Calculated properties

* amorphous Si3N4 with 4.3 NH2 and 4.3 NH per nm² versus amorphous SiO2 with 4.1 OH per nm², initial uptake of HfCl4 after the inhibitor butanal (100 Pa; a full layer wherever it stays), precursor at 10 Pa: transition-state theory on rev-vdW-DF2//r2SCAN+rVV10 (no better than guessing on published processes) (remark: this method missed its lab check on sticking probabilities; first steps on ideal surfaces, not a film's selectivity; one patch of a glass that a learned potential made; the slab has a lower form; this approach missed its lab check on selectivity) log10 of the uptake rate on Si3N4 over that on SiO2 (150 °C) 0.1, log10 of the uptake rate on Si3N4 over that on SiO2 (250 °C) 0.4, log10 of the uptake rate on Si3N4 over that on SiO2 (350 °C) 1.0